At the HSE06-D3(BJ)//r2SCAN+rVV10 level, the reaction SiHCl(g) → SiHCl* (addition to dangling bonds; the Si atom bridges the two sites) at neighbouring atoms of two dimers in one row (bare Ge and bare Ge) on clean Si(001)-(2×1) surface (surface cell area 2.36 nm²) (remark: not checked against measurements; a state with two lone dangling bonds may have a lower, spin-polarized form) shows a reaction energy (from the separated reactants to the product) of -2.87 eV.
At the RPBE//rev-vdW-DF2 level, the reaction SiCl* → Cl* + Si* on Mo(321) (remark: not checked against measurements) shows a reaction energy (each species adsorbed separately) of -1.26 eV.
At the RPBE//rev-vdW-DF2 level, the reaction Rh(CH3C(O)CHC(CH2)O)(CO)2* → Rh(CO)2* + CH3C(O)CHC(CH2)O* on Rh(111) (remark: this method puts whole depositions too far uphill) shows a reaction energy (each species adsorbed separately) of 0.46 eV.
At the rev-vdW-DF2//r2SCAN+rVV10 level, the reaction Ru(EtCp)(dmpd) → C14H19Ru* + H* (by C-H scission; Ru(EtCp)(dmpd) = (2,4-dimethylpentadienyl)(ethylcyclopentadienyl)ruthenium) at a full inhibitor layer of pyridine (bound by pyridine → pyridine*; 2.5 per nm²), less one molecule per cell, on bare ruthenium(0001) (1.57 nm² surface unit cell) (remark: not checked against measurements) shows a reaction energy (from the separated reactants to the adsorbed products) of -1.43 eV.
At the optB88-vdW//rev-vdW-DF2 level, the reaction Mo((CH3)3CN)* → Mo* + (CH3)3CN* on Si-terminated tetragonal MoSi2(112) (remark: this method puts whole depositions too far uphill) shows a reaction energy (each species adsorbed separately) of 0.25 eV.
At the rev-vdW-DF2//r2SCAN+rVV10 level, the reaction Al (second layer) + Si (top layer) → Al (top layer) + Si (second layer) (direct exchange between the top two layers; the two bonded atoms swap places directly, with no adatom or vacancy to help) on clean Si(001)-2×1, strained by −3.0% in its plane (2.22 nm² cell) (remark: not checked against measurements; the reference surface relaxed to a lower form) shows a reaction energy of -0.38 eV and a reaction energy (to the product, at the best site found) of -0.48 eV.
At the optB88-vdW//rev-vdW-DF2 level, the surface reaction PtCl2(CO)2(ads) + SiCl3(ads) → PtCl(CO)2(ads) + SiCl4(ads) on Si-terminated PtSi(011) (lattice parameters b < a < c) (remark: this method puts whole depositions too far uphill; a pose with a barely broken bond is lower; a bond is so stretched that an adsorbate may be little more than its pieces) shows a reaction energy (each species adsorbed separately) of 0.20 eV.
At the optB88-vdW//rev-vdW-DF2 level, the decomposition of surface-bound CH<sub>3</sub>CHCH<sub>2</sub> to surface-bound CH<sub>3</sub>CHCH and hydrogen adatom on Cu(111) (remark: not checked against measurements) shows a reaction energy (each species adsorbed separately) of 0.67 eV.
According to RPBE//rev-vdW-DF2, the transformation of surface-bound Mo(NH)Cl<sub>2</sub> into surface-bound Mo(HCl)NCl on the Mo/N-terminated (001) facet of β-phase Mo<sub>2</sub>N (remark: this method puts whole depositions too far uphill) has a reaction energy (each species adsorbed separately) of 1.47 eV.
At the optB88-vdW//rev-vdW-DF2 level, the surface reaction H<sub>2</sub>O* + Cl* ⟶ HCl* + OH* on the Co(0001) slab (remark: not checked against measurements) shows a reaction energy (each species adsorbed separately) of 1.11 eV.
At the optB88-vdW//rev-vdW-DF2 level, the reaction Ir(Me-amd)* → Ir* + Me-amd* on Al/Ir-terminated IrAl(110) (Me-amd: N,N'-dimethylacetamidinate) (remark: this method puts whole depositions too far uphill) shows a reaction energy (each species adsorbed separately) of 0.16 eV.
At the RPBE//rev-vdW-DF2 level, the reaction ScCpCl* → Sc(Cp)* + Cl* on Al/Sc-terminated Al3Sc(111) (remark: this method puts whole depositions too far uphill) shows a reaction energy (each species adsorbed separately) of 0.78 eV.